DFT results

formula	space group	case	functional	calculated band gap E<sub>g</sub> [eV]	measured
AgCu<sub>9</sub>	#12	-	HISS	0.0	-
Cs<sub>2</sub>IrFCl<sub>5</sub>	#107	(100)-oriented surface, slab thickness = 14.2 Å	GGA-PBEsol	0.0	-
La<sub>2</sub>Rh<sub>2</sub>Au	#65	(110)-oriented surface, slab thickness = 7.6 Å	WC	0.0	-
HfZr<sub>2</sub>S<sub>6</sub>	#162	-	HSE06+D3(BJ)	1.7	-
ordered Ga<sub>0.8</sub>Al<sub>0.2</sub>As	#44	(100)-oriented surface, slab thickness = 8.1 Å	HSE06@PBE	1.7	Ga0.8Al0.2As (alloy, F-43m): band gap = 1.76 eV (film, low temperature, -400 mV bias, photocurrent onset)
V<sub>3</sub>CoNi<sub>2</sub>	#123	(110)-oriented surface, slab thickness = 3.5 Å	HSE	0.0	-
ScPt3Al2	P63/mmc	(10-10) surface, 3.7 Å film	HSE12s	0.0	-
Sc2Zn2Al	P4/mbm	-	r²SCAN	0.0	-
TiRh<sub>8</sub>	-	(110) film, thickness ≈ 11 Å, indexed as {100} in the underlying cubic cell	BLYP	0.0	-
KCuSe	#194	-	HSE12s	1.5	-
ordered ScPt<sub>5</sub>Sb<sub>0.5</sub>As<sub>0.5</sub>	#139	-	HSEsol	0.0	-
ordered In<sub>0.5</sub>Ga<sub>0.5</sub>S	#11	(010)-oriented surface, slab thickness = 5.5 Å	GW (G₀W₀@PBEsol)	3.5	-
Sc<sub>3</sub>Au<sub>2</sub>Cu	#123	(101)-oriented surface, slab thickness = 12.6 Å	GGA-PBEsol	0.0	-
BaSbAs	#156	-	GGA-PBEsol	0.0	-
Sr<sub>3</sub>SiN<sub>3</sub>	#148	-	HSE	0.6	-
RuIrO<sub>4</sub>	#65	(010)-oriented surface, slab thickness = 12.6 Å	GGA-PBEsol	0.0	-